amorphous Al2O3 on amorphous InGaZnO4, O atom (bonded to 1 O at 1.45 Å and 2 Zn at 2.15 to 2.17 Å; bonded to the added O; 5.4 Å into the amorphous InGaZnO4 from the interface) at interstitial O (charge 0; 5.3 Å into the amorphous InGaZnO4 from the interface) in a stack; r²SCAN ΔSCF on HSE06 geometries (remark: atoms' shifts narrowly missed their lab check; one small model of the interface; includes a wider rearrangement of the stack); O 1s binding energy shift with respect to the same atom without the defect: 1.51 eV
tetragonal TiSrO$_{3}$ in I4/mcm, Co dopant on a Ti site, charge -1, spin 2, about C1 symmetry, nucleus: Ti with 6 O at 1.84 to 2.04 Å, 3.87 Å from the atom with the most spin, mean of 3 alike; PBEsol on HSE06 geometries (remark: the ground state is unsure; some of the distortion may be the host's own); site spin magnetisation (Voronoi-cell integration): 0.014 electrons
the reaction AlCl3* → AlCl2* + Cl* on Al-terminated γ-TiAl(110) precovered with 8.8 CH3 per nm², 1.37 nm² cell; optB88-vdW//rev-vdW-DF2 (remark: the same calculation in rev-vdW-DF2 missed its lab check on clean surfaces' barriers; the surface itself rearranges; the layer rearranges into a lower form than its reference; the layer has a lower arrangement that the search missed; counts from the reactant's rearranged layer; the search may have missed a lower arrangement of the layer; may include a further rebuilding of the surface; the layer is metastable; no saddle, and the path may rise further); forward barrier on the proposed reaction coordinate, measured from the adsorbed reactant: 0.14 eV
single Re adatom on monolayer WS$_{2}$; PBEsol (remark: the same calculation in r2SCAN+rVV10 missed its lab check on metal adatoms; the adatom is metastable, as it's lower once it enters or rearranges the surface); E$_{ad}$, free-atom reference (negative for exothermic adsorption): -2.019 eV
amorphous InGaZnO4 (cooled at 3 K/ps), O atom (bonded to 2 In, 1 Ga and 1 Zn; 2.96 Å from the defect) at an O vacancy with one H 2.3 Å away (charge -1; as H on metal; the missing O was bonded to 2 In and 1 Ga; the metals nearest to the vacant site are Ga at 1.4 Å, In at 1.8 Å, In at 2.2 Å, Ga at 3.3 Å and Zn at 3.5 Å); HSE06 on r²SCAN geometries (remark: such values missed their lab check; a learned potential made the glass; metals trap two of the electrons, and in HSE06 such forms are almost never as stable as charge +1); C_Q (e²qQ/h) of ¹⁷O: -2.67 MHz
homogeneous gas-phase protolytic reaction between WCl$_{3}$I$_{3}$ and HI producing WCl$_{2}$I$_{4}$ and HCl; PBE0-D3(BJ) on a saddle from the learned potential OrbMol-v2 (remark: not checked against measurements; DFT didn't confirm this saddle); E$_{el}$(TS) − ΣE_el(isolated reactants) for the singlet path: 78.8 kJ mol⁻¹
O interstitial at SiO$_{2}$/polar Al$_{0.25}$Ga$_{0.75}$N interfaces, 0.4 Å into the amorphous SiO2 from interface 2, the N face, (000-1), of Al0.25Ga0.75N against SiO2, bonded to 1 N + 1 Si at charge +1, bonded to 1 Al + 1 Ga + 1 Si at charge -2; HSE06 (remark: one site in one model; not converged with the cell's size; this method missed its lab check); 0/-2 trap level above the Al$_{0.25}$Ga$_{0.75}$N valence band edge: 3.10 eV; E$_{C}$ − E$_{t}$ (0/-2, Al$_{0.25}$Ga$_{0.75}$N): 0.62 eV; defect level (0/-2) above E$_{V}$ of a-SiO$_{2}$: 3.96 eV; E$_{CBM}$(a-SiO$_{2}$) − ε(0/-2): 3.51 eV
cubic GaP, N dopant on a P site paired with an O dopant on a P site, Q = 0, S = 1/2, point group ~Cs; HSE06; sum of Ga atomic spin populations: 0.59 electrons; sum of N atomic spin populations: 0.08 electrons; sum of O atomic spin populations: 0.07 electrons; sum of P atomic spin populations: 0.26 electrons
germanium interstitial in amorphous hydrogenated silicon, 10 at.% hydrogen, charge +2, Fermi level at the gap centre, ⟨lowest-energy site⟩ averaged over the simulation cells; r2SCAN (remark: not checked against measurements; a learned potential made the glass; charge or spin leaves the guest in some cells); solution energy with bulk germanium as the reference state: 0.67 eV; solution energy relative to an isolated Ge atom: -3.21 eV
HfSiO4 in I41/amd, Fe migration by the interstitial mechanism, path: the lowest for long-range travel along one line, charge 0; DD-r²SCAN (remark: the supercell may bias an open shell's anisotropy; not checked against measurements); slope of migration energy vs. tensile biaxial strain in the (001) plane: -63 meV/%; smallest signed change in migration barrier per unit tensile strain over all orientations, uniaxial stress along [100]: -36 meV/%; max. dE_m/dε over orientations (uniaxial stress ∥ [100], tensile ε > 0): -23 meV/%
the reaction Ni(CO)4* → Ni(CO)3* + CO* on Ni/Si-terminated NiSi(111) precovered with 5.2 Cl per nm², 1.16 nm² cell; optB88-vdW//rev-vdW-DF2 (remark: the same calculation in rev-vdW-DF2 missed its lab check on clean surfaces' barriers; an adsorbed state may be short-lived; the barrier may be far too high, as the path may not begin at the reactant's lowest pose; the layer rearranges into a higher form than its reference, and a lower one may exist; the search may have missed a lower arrangement of the layer; the barrier may be far too high, as the top wasn't joined to the reactant; no saddle, as the path falls straight to the products); forward barrier on the proposed reaction coordinate, measured from the adsorbed reactant: 1.01 eV
AlInP$_{2}$ in P$\bar{4}$m2, interstitial Si atom; r²SCAN with HSE06 band edges (remark: a lower state may be missing; a charge may not be stable); charge-state transition level (0/−1) referenced to the VBM: 2.06 eV; charge-state transition level (0/−1) under the CBM: 0.20 eV; charge-state transition level (−1/−2) referenced to the VBM: 2.12 eV; charge-state transition level (−1/−2) under the CBM: 0.14 eV
scission of the Sn-O linkage in Sn(CH$_{3}$)(OH)$_{2}$-OSn(OH)$_{2}$CH$_{3}$, a cluster model for a tin-oxo photoresist, by the H$_{2}$PO$_{4}$⁻ anion in water, 3 additional explicit waters, etchant concentration 1 mol/L, via initial coordination of the entering group to the metal; ωB97M-V/SMD//B3LYP-D4 (remark: this method missed its lab check; rough, as its top isn't a saddle; the metal has fewer neighbors than in many solids, so may react far more easily than its film; the metal may hold too few waters; ωB97M-V's barriers on metals are below measured ones; forms with a further bridge, which can be much lower, were left out); maximum Gibbs energy rise from the reactants or any minimum to a later transition state at 25 °C: 23.0 kJ mol⁻¹; log10 k (Eyring, per bond, k in s⁻¹, 25 °C, 1 M etchant): 8.8
SOCl2 adsorbed on bare monoclinic HfO2(-111), coverage 0.76 per nm², intact; r²SCAN+rVV10 (remark: partly dissociated, with a bond stretched by over 18%; at best metastable, as a reacted form is lower in r2SCAN+rVV10); deformation energy of the surface: 1.96 eV; molecular deformation energy on adsorption: 2.03 eV; ΔE$_{int}$ of the deformed adsorbate and slab: -6.14 eV; E$_{c}$^nl contribution to E$_{ads}$: -0.48 eV; zero-point vibrational energy difference upon adsorption: 0.05 eV; highest normal-mode wavenumber of the adsorbate in the harmonic approximation: 1148 1/cm
bimolecular gas-phase abstraction step CF$_{3}$ + Sn(CH$_{3}$)$_{4}$ → CHF$_{3}$ + Sn(CH$_{2}$)(CH$_{3}$)$_{3}$; PBE0-D3(BJ)//ωB97X-D3(BJ); ΔH$_{r}$(T = 298 K): -8.7 kJ mol⁻¹
reaction H2O2* → 2 OH* on Mo(110) precovered with 1.1 PhMe per nm², surface cell area 1.75 nm²; harmonic transition-state theory on optB88-vdW//rev-vdW-DF2 (remark: the same calculation in rev-vdW-DF2 missed its lab check on clean surfaces' barriers; a lower path, on which other bonds change too, may exist; no saddle, as the path falls straight to the products; may be too fast, as any rise to the separated fragments isn't counted; a reactant or product has no intact minimum); log10 of the site-normalized backward rate constant in s⁻¹ at unit coverages, 300 °C: -30.6
amorphous In-Ga mixed oxide with a molar In-to-Ga ratio of 1:1, O atom (bonded to 2 In and 1 Ga; 3.48 Å from the defect) at an O vacancy (charge +2; the missing O was bonded to 3 Ga; nearest metals Ga at 2.2 Å, Ga at 2.2 Å, Ga at 2.8 Å, Ga at 2.9 Å and Ga at 3.5 Å); LAK on r²SCAN geometries (remark: such values missed their lab check; a learned potential made the glass); C_Q (e²qQ/h) of ¹⁷O: 4.58 MHz
θ-Al$_{2}$O$_{3}$ in C2/m, Mg dopant on an Al site paired with an Al vacancy, charge -1, spin 3/2, on the Al site with 4 O at a mean 1.77 Å and the Al site with 6 O at a mean 1.93 Å, about Cs symmetry, nucleus: O with 3 Al at 1.93 to 1.97 Å, 8.94 Å from the atom with the most spin; HSE06 (remark: the ground state is unsure); smallest-magnitude principal value of the ¹⁷O hyperfine tensor: 22.7 MHz; ¹⁷O A-tensor eigenvalue of intermediate magnitude: 22.8 MHz; largest-magnitude principal value of the ¹⁷O hyperfine tensor: -104 MHz; core-polarization contribution to the ¹⁷O isotropic hyperfine coupling constant: 35.3 MHz
interstitial W in amorphous Ta$_{3}$N$_{5}$, charge +6, Fermi level at the gap centre, ⟨lowest-energy site⟩ averaged over the simulation cells; r2SCAN (remark: not checked against measurements; a learned potential made the glass; the glass settled further in some cells); solution energy with bulk tungsten as the reference state: -4.40 eV; solution energy relative to an isolated W atom: -12.32 eV
amorphous In-Zn mixed oxide with a molar In-to-Zn ratio of 2:1, O atom (bonded to 3 In and 1 Zn; 3.46 Å from the defect) at an O vacancy with one H 3.3 Å away (charge -1; as H on metal; the missing O was bonded to 3 In and 1 Zn; the metals nearest to the vacant site are In at 1.8 Å, In at 1.9 Å, In at 2.0 Å, In at 3.4 Å and In at 3.5 Å); r2SCAN (remark: such values missed their lab check; a learned potential made the glass; metals trap two of the electrons, and in HSE06 such forms are almost never as stable as charge +1); C_Q (e²qQ/h) of ¹⁷O: 2.29 MHz; asymmetry η$_{Q}$ of the quadrupole coupling tensor: 0.36
free-standing (011) slab of monoclinic (P21/c) Hf$_{0.5}$Zr$_{0.5}$O$_{2}$ with 8 cation layers, alternating Hf/Zr layers, 3 substitution(s) of 2 F for one O per 38 Å² cell on each side; r²SCAN+rVV10 (remark: not checked against measurements); absolute value of the vacuum-level discontinuity across the film: 0.01 eV
bare (10$\bar{1}$0) face of AlN, surface Al atom (bonded to 3 N, and to C of the adsorbate; 0.1 Å above the adsorbate-free surface's top heavy atom) beside the adsorbed product of the step ZnEt2 → ZnEt* + Et*, at a coverage of 1.08/nm²; r²SCAN on r²SCAN+rVV10 geometries (remark: the product may have lower forms); Bader atomic charge q(Al) in the electronic ground state: 2.37 e; QTAIM charge of Al in the presence of the core hole, including the hole's charge: 2.57 e
bond-breaking step N$_{2}$O* → NO* + N* on oxygen-precovered iridium (111), 9.7 O nm⁻², surface cell area 1.03 nm²; RPBE//rev-vdW-DF2 (remark: the layer rearranges into a higher form than its reference, and a lower one may exist; the search may have missed a lower arrangement of the layer; the reactant is unbound in this method, so this means little); activation energy from the adsorbed reactant: 1.83 eV
bare ruthenium (0001) substrate, band of the antisymmetric deformation of CH3 bonded to three Ru (2 modes per cell) at the reacting site after the step AlMe2(OiPr) → AlMe(OiPr)* + Me*, cell area 1.0 nm²; r²SCAN+rVV10 (remark: such values missed their lab check in r2SCAN+rVV10; the product may have lower forms); minimum harmonic wavenumber among the band's modes: 1301 1/cm; highest harmonic frequency in the band: 1329 1/cm
amorphous oxide with a metal composition of In:Ga:Zn = 4:1:1, O atom (bonded to 3 In; 2.99 Å from the defect) at interstitial H (charge -1; as H on metal; nearest metals Ga at 1.6 Å, In at 2.8 Å, In at 3.1 Å, In at 3.3 Å and Ga at 3.3 Å); HSE06 on r²SCAN geometries (remark: such values missed their lab check; a learned potential made the glass; usually not the lowest form at this charge); C_Q (e²qQ/h) of ¹⁷O: 6.48 MHz
the gas-phase ion-pair formation e⁻ + WF5(NiPr2) → WF4(NiPr2)⁺ + F⁻ + e⁻; PBE0-D3(BJ)//ωB97X-D3(BJ) (remark: not checked against measurements); thermochemical threshold at 0 K: 8.35 eV
C dangling-bond centre (C adatom, hollow site, three Si neighbours) near the SiO$_{2}$ interface of polar-face 4H-SiC, model 3, 0.5 Å into the amorphous SiO2 from interface 1, the Si face, (0001), of 4H-SiC against SiO2, total charge 0, reaction: C• + H2 → C-H + H; HSE06 (remark: one path at one site in one model; the reactants have a lower arrangement; the products have a lower arrangement; this method missed its lab check); reaction energy: -0.36 eV
vapor-phase exchange reaction [Ir(acac)(CO)$_{2}$] + AlH(CH$_{3}$)$_{2}$ → IrH(CO)$_{2}$ + [Al(acac)(CH$_{3}$)$_{2}$], acac: acetylacetonate; PBE0-D3(BJ)//ωB97X-D3(BJ) (remark: not checked against measurements; a lower saddle may exist); ΔH$_{TS}$ (298 K, singlet, step 1 of 2, vs. separated reactants): -58.2 kJ mol⁻¹
Co substituting for Al at the Σ7 (321)[-111] symmetric tilt grain boundary in CsCl-type NiAl, 3.26 solute atoms per nm²; r2SCAN; shortest cobalt-nickel distance: 2.40 Å; shortest cobalt-aluminum distance: 2.50 Å; Bader charge on the cobalt solute: -0.07 e; Δδ$_{n}$ (normal expansion, relative to clean GB): -0.06 Å; moment on the Co solute atom: 1.90 Bohr magnetons
amorphous In-Ga-Zn oxide (In:Ga:Zn = 1:1:2), O atom (bonded to 1 In, 1 Ga and 2 Zn; 2.68 Å from the defect) at an O vacancy holding two H (charge 0; as two H on metals; the missing O was bonded to 2 In and 2 Zn; nearest metals Zn at 1.8 Å, In at 2.2 Å, In at 2.4 Å, Zn at 2.6 Å and Ga at 3.3 Å); HSE06 on r²SCAN geometries (remark: such values missed their lab check; a learned potential made the glass); C_Q (e²qQ/h) of ¹⁷O: -4.66 MHz
amorphous In-Ga mixed oxide with a molar In-to-Ga ratio of 1:2, Ga atom (bonded to 5 O; 3.30 Å from the defect) at an O vacancy with one H 3.6 Å away (charge -1; as H on metal; the missing O was bonded to 1 In and 2 Ga; the metals nearest to the vacant site are In at 1.5 Å, Ga at 1.7 Å, In at 2.5 Å, Ga at 3.0 Å and Ga at 3.3 Å); HSE06 on r²SCAN geometries (remark: such values missed their lab check; a learned potential made the glass; metals trap two of the electrons, and in HSE06 such forms are almost never as stable as charge +1); ⁷¹Ga C_Q: 9.4 MHz
(0001)-oriented beta-Si$_{3}$N$_{4}$ with 6.0 NH$_{2}$ plus 6.0 NH per nm² of surface, one impact of a neutral 50 eV Ar atom, incident along the normal, aimed at a point 0.1 Å from the highest Si atom, on a line that passes 0.52 Å from H 0.9 Å above the top and 0.98 Å from N at the top, slab at 0 K; r²SCAN molecular dynamics (remark: one trajectory, not a mean); max. recoil KE of any H slab atom: 5.52 eV